Computed values

1. interstitial O in amorphous InGaZnO4 of low density (5.53 g/cm³), mean over sites: HSE06 (relaxed in HSE06) (remark: a learned potential made the glass; not checked against measurements; it may sooner change its charge at some sites; a lower hop is often missed) lowest single-hop barrier (charge -2, the spare oxide ion moves on) 0.99 eV